Computed values

Crystal; Case; Method; Remark; Relative difference in ideal tensile strength (segregated minus clean boundary) [%]
fcc Cu Σ5 (310)[001] symmetric tilt GB with H on an interstitial site; one H atom per 0.20 nm² of GB area, tension normal to the GB at 0 K, lateral lattice parameters fixed, 40-site bicrystal, minimum width 3.6 Å, GB spacing 12 Å; r2SCAN meta-GGA; not checked against measurements; -12.5
interstitial C at the Σ7 (321)[-111] symmetric tilt grain boundary in bcc W; one C atom per 0.38 nm² of GB area, tension normal to the GB at 0 K, lateral lattice parameters fixed, 60-site bicrystal, minimum width 5.5 Å, GB spacing 13 Å; r2SCAN meta-GGA; "not checked against measurements; too small to tell from the scatter between runs"; 1.9
Ga substituting for Al at the Σ7 (321)[-111] symmetric tilt grain boundary in fcc Al; one Ga atom per 0.30 nm² of boundary, pulled along its normal at 0 K with the lateral lattice held, 52-site bicrystal 4.9 Å across at its narrowest with boundaries 14 Å apart; RPBE; "not checked against measurements; the boundary with Ga rearranged before its highest stress; too small to tell from the scatter between runs"; -9.4